Calculated properties

| Formula | Symmetry | Case | Theory | Remark | Result |
|---|---|---|---|---|---|
| amorphous 1:1:4 indium-gallium-zinc oxide | - | O atom (bonded to 2 In and 2 Zn; 3.28 Å from the defect) at an O vacancy (charge 0; the missing O was bonded to 2 In and 2 Zn; nearest metals In at 1.5 Å, Zn at 1.8 Å, Zn at 2.2 Å, Ga at 3.0 Å and In at 3.1 Å) | r2SCAN | not checked against measurements; a learned potential made the glass; with the core hole its sign may differ | initial-state O 1s binding-energy shift (relative to its element's mean in the defect-free film) -0.31 eV; initial-state O 1s binding-energy shift (relative to the same atom without the defect) -0.13 eV |
| gaseous Zn(dmae) | - | name: (2-dimethylaminoethoxo)zinc | G0W0@ωB97X-D3(BJ)//ωB97X-D3(BJ) | not checked against measurements | binding energy of occupied level 7 (counted from the highest, with levels of like energy grouped) 12.9 eV; binding energy of occupied level 8 (counted from the highest, with levels of like energy grouped) 13.1 eV; binding energy of occupied level 9 (counted from the highest, with levels of like energy grouped) 13.4 eV; binding energy of occupied level 10 (counted from the highest, with levels of like energy grouped) 14.0 eV; binding energy of occupied level 11 (counted from the highest, with levels of like energy grouped) 14.5 eV; binding energy of occupied level 12 (counted from the highest, with levels of like energy grouped) 14.7 eV |
| a-Si:H with C_H = 10 at.% (simulation cell: H12Si108) | - | reaction Si-H + HCl → Si-Cl + H2 of one molecule with one Si-H bond, avg. over 3 typical bond sites | rev-vdW-DF2 on r2SCAN+rVV10 geometries | the same calculation in r2SCAN+rVV10 missed its lab check on reaction energies; a learned potential made the glass; some cells of the glass have a lower form | reaction energy (from the free gas and the empty glass, with the by-product removed to the gas, negative if favourable) -0.37 eV |
| monoclinic zirconium oxide | - | (N_O–Cl_O) defect complex, charge -1, spin 1/2, on the O site with 4 Zr at a mean 2.21 Å and the O site with 3 Zr at a mean 2.09 Å, about C1 symmetry, nucleus: Zr with 6 O at 2.10 to 2.28 Å and 1 Cl at 2.42 Å, with the most spin | PBEsol on HSE06 geometries | - | net spin on the atom (in its Voronoi cell) 0.295 electrons |
| 4H-carborundum | P6_3mc, No. 186 | (Ti_Si–Cl_C) defect complex, 4H polytype, charge 0, spin 1/2, on the quasi-cubic site of C and the quasi-cubic site of Si, about Cs symmetry, nucleus: Si with 3 C at 1.82 to 1.84 Å and 1 Cl at 2.24 Å, 3.84 Å from the atom with the most spin, mean of 2 alike | HSE06 | the ground state is unsure | net spin on the atom (in its Voronoi cell) 0.009 electrons; net s spin on the atom (in its PAW sphere) 0.001 electrons; net p spin on the atom (in its PAW sphere) 0.003 electrons; net d spin on the atom (in its PAW sphere) 0.001 electrons |
| hydroxylated (-111) face of monoclinic-phase HfO2 bearing 2.3 terminal and 2.3 bridging OH groups per square nanometer | - | surface O atom (bonded to 3 Hf, and to Si of the adsorbate; 1.4 Å below the adsorbate-free surface's top heavy atom) beside the adsorbed product of the step O-SiH2(NHtBu)* + H2O → O-SiH2(OH)* + tBuNH2 (earlier: SiH2(NHtBu)2 binds at O-H and loses NHtBu as tBuNH2), at a coverage of 0.76/nm² | HSE06 ΔSCF on r2SCAN+rVV10 geometries | its lab check passed, but had no case like this; the product may have lower forms | core-level O 1s binding energy (from the vacuum level of the adsorbate-free surface, calibrated to one measured line) 535.75 eV; core-level O 1s binding-energy shift (relative to the substrate's own line) 0.55 eV |
| TS of the ligand exchange TaH2Br3(g) + AlH3(g) → TaH3Br2(g) + AlH2Br(g) | - | step 1 of 2 on the singlet surface | ωB97X-D3(BJ) | - | magnitude of the imaginary frequency 174 cm-1; Ta-Al distance (additional bond between the two reactants) 2.84 Å; Ta-Al Mayer bond order (additional bond between the two reactants) 0.38; H-Al distance (additional bond between the two reactants) 1.86 Å; H-Al Mayer bond order (additional bond between the two reactants) 0.26; total Hirshfeld charge on the first reactant's atoms 0.04 e |
| indium zinc oxide (amorphous, 2 In per 1 Zn) | - | In atom (bonded to 6 O at 2.15 to 2.23 Å), pristine structure from quench run 5 | LAK on r2SCAN geometries | such values missed their lab check, which had only other elements; a learned potential made the glass; the sign means little, as η is near 1 | quadrupole coupling C_Q of ¹¹⁵In -136 MHz |
| CdSe:In (wurtzite, P63mc) with In_Cd on 6.25% of the Cd sublattice, 1.1×10²¹ cm⁻³ | - | periodically repeated neutral impurity, at the pure host's r2SCAN+rVV10 lattice constants, SOC not included | TASK on r2SCAN geometries | the same calculation in HSE06 missed its lab check | rise of the absorption edge (undoped host with as many electrons in rigid bands) 1.403 eV; optical effective mass (undoped host with as many electrons in rigid bands) 0.474 m_e; unscreened plasma energy (undoped host with as many electrons in rigid bands) 1.79 eV |
| gaseous Sc(NMe2)3⁻ | - | doublet, anion of: tris(dimethylamido)scandium | ωB97X-D3(BJ) | - | Hirshfeld charge on the Sc atom 0.15 e; Hirshfeld charge on each dimethylamido ligand -0.38 e; Hirshfeld spin population on the Sc atom 0.84; Hirshfeld spin population on each dimethylamido ligand 0.05 |
| HCOOH* → CHOH* + O* on Ru(10-15) with 2.4 Me-amd per nm² | - | 1.69 nm² cell, Me-amd: N,N'-dimethylacetamidinate | harmonic transition-state theory on RPBE//rev-vdW-DF2 | the reactant is unbound in this method, so this means little | log10 of the forward rate constant in s⁻¹ (200 °C) -1.9; log10 of the forward rate constant in s⁻¹ (300 °C) 0.5; log10 of the forward rate constant in s⁻¹ (400 °C) 2.3 |
| reaction [TiO(H2O)5]²⁺ + C6H5NO2 ⇌ [TiO(C6H5NO2)(H2O)4]²⁺ + H2O in aqueous solution | - | ligand, in any protonation state: picolinate | ωB97M-V/C-PCM//B3LYP-D4 with no outer waters | not checked against measurements, and ωB97M-V/SMD's mean absolute error on binding constants is 9.3 log units | log10 of the equilibrium constant at 25 °C 7.7 |
| carbon (C) | Fd-3m, No. 227 | Se_C defect, charge -1, spin 1/2, about Cs symmetry, nucleus: Se with 4 C at 1.84 to 1.87 Å, part of the defect and with the most spin | HSE06 | this charge is never the stable one; probably depends on the cell's size | net spin on the atom (in its Voronoi cell) 0.211 electrons; net s spin on the atom (in its PAW sphere) 0.003 electrons; net p spin on the atom (in its PAW sphere) 0.122 electrons; net d spin on the atom (in its PAW sphere) 0.052 electrons |
| indium zinc oxide (amorphous, 1 In per 5 Zn) | - | Zn atom (bonded to 4 O; 3.86 Å from the defect) at an O vacancy holding one H (charge +1; as H on metal; the missing O was bonded to 4 Zn; nearest metals Zn at 1.9 Å, Zn at 2.0 Å, Zn at 2.1 Å, Zn at 2.1 Å and Zn at 3.5 Å) | HSE06 on r2SCAN geometries | such values missed their lab check; a learned potential made the glass | quadrupole coupling C_Q of ⁶⁷Zn 14.8 MHz |
| complex of Ni_W and a nearby H adatom in unsupported monolayer 2H-WSe2 | - | - | HSE06 | the spin is unsure; may be a broken-symmetry spin state; such sites, shapes and spins missed their lab check | net spin moment (charge +1) 0.0 μB |
| ruthenium monosilicide (RuSi) | Pm-3m, No. 221 | unsupported 2.27-nm-thick nanosheet with (110) faces, made, 11-atomic-layer-thick film | r2SCAN | - | relaxed interlayer spacing (layers 1 and 2 from the top) 2.050 Å; relaxed interlayer spacing (layers 2 and 3 from the top) 2.065 Å; relaxed interlayer spacing (layers 3 and 4 from the top) 2.058 Å |
| hydroxylated α-Al2O3(0001) with 15.3 bridging OH/nm² | - | reaction O-H* + Ga2Cl6 → O-Ga2Cl5* + HCl (first ligand exchange), A = 1.37 nm² per surface cell | r2SCAN+rVV10 | not checked against measurements; other bonds change too | reaction energy (from the separated reactants to the separated products) -1.02 eV; reaction energy (from the separated reactants to the adsorbed products, before desorption) -1.77 eV; desorption energy of the gaseous product 0.74 eV |
| the aqueous cleavage of the Ga-N bond of GaCl2(H2O)-NH2 (a cluster model of GaN) by H3PO4 | - | 3 further explicit waters, etchant at 1 mol/L, a path on which the metal first binds the new group | PBE0-D3(BJ)/SMD//B3LYP-D4 | this method missed its lab check; the metal has fewer neighbors than in many solids, so may react far more easily than its film; the metal may hold too few waters; ωB97M-V's barriers on metals are below measured ones | Gibbs energy barrier at 25 °C (largest rise from the reactants or any minimum reached first) 39.0 kJ/mol; log10 of the Eyring rate per bond in s⁻¹ (25 °C, 1 mol/L of etchant) 6.0 |
| zinc blende gallium(III) antimonide | - | Bi_Ga defect | HSE06 | a charge may not be stable | highest stable charge 2 e |
| bare buckled-dimer Si(100)-p(2×2) + Br (13.5 nm⁻²) | - | recoil ejection of Br from the surface, Br recoil perpendicular to and away from the surface, outermost site, 1 Br–Si surface bond, cell area 1.18 nm², 0 K | r2SCAN | this method missed its lab check on differences between elements' cohesive energies | frozen-atom removal energy (to take neutral Br far away with every atom frozen) 3.62 eV |
| bixbyite scandium(III) oxide | - | Mg_Sc defect, on Sc bonded to 6 O at 2.12 Å on average, magnetization 1 μB per cell at charge 0 and 0 μB per cell at charge -1, not the lowest-energy form at charge 0 | DD-r2SCAN | the same atoms are lower as another defect; from an extrapolated curve; such values missed their lab check | relaxation energy (charge 0, from the geometry of charge -1) 1.18 eV; Huang Rhys factor (charge 0, from the geometry of charge -1) 25 |
| interstitial H near the Al2O3/Si(001) interface | - | lower Si(001)/a-Al2O3 interface 2, 1.0 Å into the Al2O3, coordinated to 1 O at q = +1, to 1 Si at q = -1 | HSE06 | one site in one model; its rebonding leaves an atom further out short of a bond; this method missed its lab check | isotropic Si-29 hyperfine coupling of the atom with the most spin (charge state 0) -217.6 MHz |
| one sulfur atom introduced into the amorphous MoN structure | - | in one cell, at the highest saddle of the easiest endless path, with nearby atoms N 1.91, Mo 2.31, Mo 2.33, Mo 2.33, Mo 2.61, Mo 2.90 Å away | r2SCAN | a learned potential made the glass | Bader charge of S -0.46 e; rough partial volume of S 16.7 Å³; largest displacement of a host atom (one of N) 0.74 Å |
| LiRh3 | Imm2 | (101) top surface, current in that plane and perpendicular to [11-1], single crystal with fully diffuse surfaces | r2SCAN + a Boltzmann size-effect model | not checked against measurements; its bulk resistivity comes from a calculation that missed its lab check | square-wire resistivity at 295 K (5 nm wide) 29.8 μΩ cm; square-wire resistivity at 295 K (10 nm wide) 21.1 μΩ cm; square-wire resistivity at 295 K (20 nm wide) 16.9 μΩ cm |